Calculated properties

Q: What does r2SCAN give for Al₃CoTa₄ (space group Cm, #8)?
A: The theoretical density is 11.03 g/cm3, the nearest-neighbor distance averaged over all atoms is 2.730 Å, the cell length a is 9.692 Å, the unit cell dimension b is 3.591 Å, the unit-cell parameter c is 8.462 Å and the conventional unit cell angle β is 118.0 deg.